Calculated properties

## Sb2STe2, neutral S vacancy in a sheet, 35 atoms per supercell, pure elements as reference
SevenNet-l3i5 (machine-learned potential) results
defect formation energy: 0.3 eV

## D022 ZrAl3, neutral Al antisite on the Zr site, 36-atom supercell, Al-rich conditions
DFT-LDA results
remark: doubtful: it includes the strain energy of another functional's geometry
defect formation energy: 0.8 eV

## In3As2Sb [No. 156], neutral native As interstitial, 24 atoms per supercell, pure elements as reference
GGA-PBEsol results
remark: doubtful
defect formation energy: 1.9 eV

## YSc3O6 [No. 146], neutral Y vacancy, 40 atoms per supercell, pure elements as reference
SevenNet-0 (machine-learned potential) results
defect formation energy: 11.6 eV